## non-crystalline In–Ga–Zn oxide with [In]:[Ga]:[Zn] = 1:3:2, Ga atom (bonded to 4 O at 1.87 to 1.96 Å), no defects, quench #2
r2SCAN with semicore states results
remark: such values missed their lab check; a learned potential made the glass; the sign means little, as η is near 1
⁷¹Ga quadrupole coupling constant (C_Q): -17.3 MHz

## amorphous InGaZnO₄ cooled from the melt at 270 K/ps, Ga atom (bonded to 4 O; 3.72 Å from the defect) at an O vacancy (charge +2; the missing O was bonded to 2 In and 2 Zn; nearest metals In at 2.4 Å, Zn at 2.4 Å, In at 2.4 Å, Zn at 2.5 Å and Zn at 3.2 Å)
HSE06 on r2SCAN geometries results
remark: such values missed their lab check; a learned potential made the glass
⁷¹Ga quadrupole coupling constant (C_Q): 19.2 MHz

## non-crystalline Ga₂O₃, Ga atom (bonded to 4 O; 3.39 Å from the defect) at an O vacancy holding two H (charge 0; as two H on metals; the missing O was bonded to 3 Ga; nearest metals Ga at 1.6 Å, Ga at 1.8 Å, Ga at 2.7 Å, Ga at 2.8 Å and Ga at 3.4 Å)
HSE06 on r2SCAN geometries results
remark: such values missed their lab check; a learned potential made the glass
⁷¹Ga quadrupole coupling constant (C_Q): 36.3 MHz